| Crystal | Symmetry | Case | Theory | Result | experiment |
|---|---|---|---|---|---|
| CuCoAuSe₃ (copper cobalt gold selenide) | Pca2₁ | - | r2SCAN+rVV10 | volume 17.4 Å³ per atom | - |
| V₃Mn₂Co intermetallic | P-3m1 | - | r2SCAN | volume 12.0 Å³ per atom | - |
| K3SnOF5 | P21 | - | r2SCAN | calculated band gap 3.74 eV | - |
| PbI2 | Fm-3m | - | r2SCAN | bulk modulus 28 GPa | PbI2 (CdI2 type, P-3m1): bulk modulus = 15.44 GPa (298 K, adiabatic, Hill average from single-crystal constants, Brillouin scattering) |
| alpha-CoSO₄ | - | - | r2SCAN+U | shear modulus 44 GPa; Young's modulus 111 GPa | - |
| beta-KSiH₃ (210) | Pnma | - | r2SCAN | ionization energy 4.26 eV | - |
| CsSr4YAs4 | P21/c | - | r2SCAN+rVV10 | density 4.43 g/cm³; energy above competing phases 112 meV/atom; cohesive energy 3.75 eV/atom | - |
| LiOH | P4/nmm | - | SCAN | formation energy -1.66 eV per atom | formation enthalpy = -487.23 kJ/mol (298 K) |
| N-phase NbNaO₃ | - | - | r2SCAN | density 4.55 g/cm³; energy above competing phases -51 meV/atom; cohesive energy 5.95 eV/atom | NbNaO3 (orthorhombic, Pbcm): density = 4.55 g/cm³ |
| ScTiN₂ (scandium titanium nitride) | R-3m | - | r2SCAN | magnetic moment 0.00 μB per atom | - |
| Ga₄VO₈ (gallium vanadium oxide) | C2/m | - | HSE06 | formation energy -2.11 eV per atom | - |
| Co2HfSnO6 | P21/c | - | r2SCAN+U+rVV10 | volume 11.0 Å³ per atom | - |
| CoIr₂S₅ (cobalt iridium sulfide) | P2₁/m | no spin | r2SCAN+rVV10 | volume 15.9 Å³ per atom | - |
| Cu₃TaO₄ (copper tantalum oxide) | C2/c | - | r2SCAN | density 6.95 g/cm³; energy above competing phases 35 meV/atom; cohesive energy 5.48 eV/atom | - |
| FeGeF₇ | C222₁ | - | r2SCAN+U+rVV10 | density 4.28 g/cm³; energy above competing phases 18 meV/atom | - |
| S | P2/c | no spin | r2SCAN+rVV10 | formation energy 0.03 eV per atom | S (monoclinic, P21/c): formation enthalpy = 0.3 kJ/mol (relative to orthorhombic S) |
| SiTe₂ | I-42d | - | diffusion Monte Carlo on cohesion (with LDA's fixed nodes) | cohesive energy by diffusion Monte Carlo 3.27 eV per atom | - |
| CuSnP (copper tin phosphide) | R3m | - | HSE06+D3 | magnetic moment 0.00 μB per atom | - |
| Y₂Fe₃Ru intermetallic | R-3m | (0001) slab | r2SCAN | work function 3.08 eV | - |
| NaCl-type VH (110) | - | - | r2SCAN | work function 4.23 eV | - |
| Ba₂MoO₄ (barium molybdenum oxide) | I4/mmm | - | constrained RPA (on r2SCAN's bands without spin) | Hund's coupling J in the frontier d bands by constrained RPA 0.27 eV; ratio of the cost of moving an electron between two ions to its orbitals' spread by hopping 0.79; ratio U/W of the frontier d bands by constrained RPA 0.81; repulsion U in the frontier d bands by constrained RPA 2.8 eV | - |
| CdNiO2 | R-3m | (10-14) surface | r2SCAN+U | ionization energy 4.88 eV | - |
| SrPdSi (strontium palladium silicide) | P2₁3 | (100) slab | r2SCAN | surface energy 1.14 J/m² | - |
| AuGaZrO₄ (gold gallium zirconium oxide) | C2/c | - | r2SCAN | volume 13.3 Å³ per atom | - |
| InAl₃O₆ (indium aluminum oxide) | R-3 | - | r2SCAN | density 5.10 g/cm³; energy above competing phases 64 meV/atom; cohesive energy 5.90 eV/atom | - |
| SrCo₂P₂ (strontium cobalt phosphide) | I4/mmm | - | PBEsol | bulk modulus 93 GPa | - |
| AgInTe₂ (silver indium telluride) | P-4m2 | - | r2SCAN | magnetic moment 0.00 μB per atom | - |
| Zn₅CN₂ | P222₁ | - | r2SCAN+rVV10 | magnetic moment 0.00 μB per atom | - |
| Ti3Ta3Mn6Ge2Si4 | P-62m | - | r2SCAN | formation energy -0.54 eV per atom | - |
| NiMnTiHfSi₂ | P2₁/m | - | optB88-vdW | formation energy -0.70 eV per atom | - |
| Sn₅C (tin carbide) | R-3m | - | r2SCAN | formation energy 0.29 eV per atom | - |
| Pb₂TiTcO₆ (lead titanium technetium oxide) | C2/m | - | r2SCAN | magnetisation 0.00 T; lead of parallel spins over the best other order -89 meV per magnetic atom | - |